Calculated properties

crystal  system  theory  remark  activation energy of the vacancy hop relative to Pd's own (barrier difference less binding) [eV]
Si at an Pd site in a-Pd80Si20  mean over sites  PBEsol on r²SCAN geometries  the same calculation in r2SCAN missed its lab check; a learned potential made the glass; some hops differ from the host atom's; only 2 sites gave a value; sites were chosen for an easy hop of the host's atom  -0.38
Ga at an Pd site in a-Pd80Si20  mean over sites  r2SCAN  this method missed its lab check; a learned potential made the glass; some hops end in hardly any well; only 1 site gave a value; sites were chosen for an easy hop of the host's atom  -0.08